Zr2RuPtNi2Si4 [C222] by DFT (PBE) → average volume per atom 14.9 Å³ per atom
In2GaAs2Sb [P3m1], neutral vacancy on the In sublattice (VIn) (next to 4 As), 24-atom supercell by PBE+D3(BJ) → density of states within about 0.4 eV of the Fermi energy 0.350 states/eV per atom
GeSi2N4 [P21/m] by LAK → calculated minimum direct band gap 4.758 eV
ordered In0.5Ga0.5Se [P-3m1], two-dimensional structure, 2-layer stack by DFT-LDA → ionization potential (IP) 5.70 eV